orthorhombic Ba5TeSe4 (Immm)
functional: r2SCAN+rVV10
energy above hull (E_hull): 14 meV/atom
cohesive energy of the solid: 4.77 eV per atom
crystallographic density Dx: 5.01 g/cm3
ΔEf with SOC: -2.323 eV per atom

tetragonal BaMg2InGe (I4mm)
functional: r²SCAN
resistivity–mean free path product along the worst axis: 60.3 ×10⁻¹⁶ Ω m²

orthorhombic CH3N2ORb (Pbca)
functional: r2SCAN+rVV10 shifted to the HSE06 gap
refractive index along the a axis at 589 nm: 1.66
refractive index n along [010] at λ = 589 nm: 1.60
refractive index at 589 nm for light polarized along c: 1.68

orthorhombic BaLaAgS3 (Cmcm)
functional: r2SCAN+rVV10
modulus of elasticity in shear: 22.2 GPa
elastic modulus (E): 58.3 GPa
lateral contraction ratio ν: 0.31
crystallographic density Dx: 5.14 g/cm3
bulk modulus (K): 50.9 GPa
universal anisotropy index A^U: 2.6

hexagonal BaPd3Ag2 (P6/mmm)
functional: r²SCAN
ΔHf: -0.37 eV per atom

orthorhombic YScGa3 (Cmcm)
functional: r²SCAN
width of the energy range where the principal components of Re ε differ in sign: 0.00 eV
mean ε2 over 800–2500 nm (interband only, no Drude term): 29

monoclinic Sc4Co2Sn5 (P2/m)
functional: r²SCAN
3d orbital population per Sc atom (occupied states): 2.0
mean energy of the filled scandium 3d states measured from the Fermi level: -1.96 eV
3d orbital population per Co atom (occupied states): 7.9
mean energy of the filled cobalt 3d states measured from the Fermi level: -1.81 eV
5s orbital population per Sn atom (occupied states): 1.5
mean energy of the filled tin 5s states measured from the Fermi level: -7.64 eV

monoclinic C19H16O2 (P21)
functional: r2SCAN+rVV10
energy above hull (E_hull): 213 meV/atom
cohesive energy of the solid: 5.19 eV per atom
crystallographic density Dx: 1.32 g/cm3

La4Pt3Sn (Pmm2)
functional: r²SCAN
mean ε2 over 800–2500 nm (interband only, no Drude term): 28

rhombohedral TlCo2CrCl8 (R-3)
functional: HSE06
theoretical band gap: 2.90 eV

C10H20MnO12 (P-1)
functional: r2SCAN+U+rVV10
TCW: -0.065 K

triclinic Fe(C3H6O)2(SCN)2 (P-1)
functional: r2SCAN+rVV10
mh* along a: 4.0 m_e